Calculated properties

Compound  Symmetry  Case  Theory  Result
YBi(PO4)2  I-4m2  electrons  r²SCAN with spin–orbit coupling  peak τ-scaled power factor σS²/τ at room temperature 12 ×10¹⁰ W/(m K² s); peak τ-scaled power factor σS²/τ at 600 K 27 ×10¹⁰ W/(m K² s); peak τ-scaled power factor σS²/τ at 900 K 34 ×10¹⁰ W/(m K² s)
Sr3In(BO3)3  R-3  electrons  HSE06 with spin–orbit coupling  peak τ-scaled power factor σS²/τ at room temperature 3.1 ×10¹⁰ W/(m K² s); peak τ-scaled power factor σS²/τ at 600 K 8.3 ×10¹⁰ W/(m K² s); peak τ-scaled power factor σS²/τ at 900 K 14 ×10¹⁰ W/(m K² s)
monoclinic KCrF3  -  -  r²SCAN+U  u_rms(K) along a at 298 K 0.146 Å; rms vibrational amplitude of K in the b direction at 298 K 0.143 Å; root-mean-square displacement of potassium along the c axis at 298 K 0.144 Å; u_rms(Cr) along a at 298 K 0.091 Å; rms vibrational amplitude of Cr in the b direction at 298 K 0.096 Å; root-mean-square displacement of chromium along the c axis at 298 K 0.095 Å
BaMn2Bi2  I4/mmm  at 300 K  r²SCAN+rVV10  phonon thermal conductivity 1.7 W/m·K; κL (isotopically pure) 1.7 W/m·K; lattice thermal conductivity at a grain size of 100 nm 1.2 W/m·K; lattice thermal diffusivity αL 1.2 mm²/s; volumetric heat capacity at constant volume 1.38 MJ/(m³ K); heat-capacity-weighted anharmonic linewidth-to-frequency ratio in percent 1.7